Computed values

[r2SCAN meta-GGA] Y2ZrO3 (space group I4/mmm), on the lattice of Y2ZrN3: wavenumber of the lowest-lying optical phonon at the Brillouin zone centre (negative if imaginary) = 111.3 cm-1
[HISS+SOC] Ca6SnSe2S6 (space group Fm-3m): wavenumber of the lowest-lying optical phonon at the Brillouin zone centre (negative if imaginary) = 94.30 cm-1
[HSE06 hybrid DFT] Mn2InAl (space group P4/mmm) (remark: doubtful): wavenumber of the lowest-lying optical phonon at the Brillouin zone centre (negative if imaginary) = 90.12 cm-1
[SevenNet-0 (machine-learned potential)] Ba3HfTi2O9 (space group P-3m1): wavenumber of the lowest-lying optical phonon at the Brillouin zone centre (negative if imaginary) = -133.0 cm-1
[HSE06 hybrid DFT] iridium monoboride (space group P63/mmc): wavenumber of the lowest-lying optical phonon at the Brillouin zone centre (negative if imaginary) = 160.8 cm-1
[DFT (PBEsol)] RuRh2Pt (space group I-4m2): wavenumber of the lowest-lying optical phonon at the Brillouin zone centre (negative if imaginary) = 165.8 cm-1
[HISS] YNiHgGe2 (space group I-4m2): wavenumber of the lowest-lying optical phonon at the Brillouin zone centre (negative if imaginary) = 40.46 cm-1
[DFT (PBEsol)] MgAg2SnS4 (space group P-42m), -3% biaxial strain in the (001) plane, other dimensions held: wavenumber of the lowest-lying optical phonon at the Brillouin zone centre (negative if imaginary) = -26.24 cm-1
[WC] CsRbTe (space group F-43m): wavenumber of the lowest-lying optical phonon at the Brillouin zone centre (negative if imaginary) = 64.32 cm-1
[DFT (PBEsol)] CsRbLi2I4 (space group Imm2), -2% biaxial strain in the (100) plane: wavenumber of the lowest-lying optical phonon at the Brillouin zone centre (negative if imaginary) = 11.41 cm-1, orientationally averaged electronic relative permittivity ε_r,∞ = 3.267, zero-frequency electronic refractive index (directional average) = 1.808
[PET-OMAD-S+D3(BJ) (machine-learned potential)] YZnSbS (space group R-3m): wavenumber of the lowest-lying optical phonon at the Brillouin zone centre (negative if imaginary) = 26.46 cm-1
[DFT (PBEsol)] ZrTi3Si4 (space group Pm): wavenumber of the lowest-lying optical phonon at the Brillouin zone centre (negative if imaginary) = 159.2 cm-1, λ = 0.122, electron mean free path λ (300 K) = 15.11 nm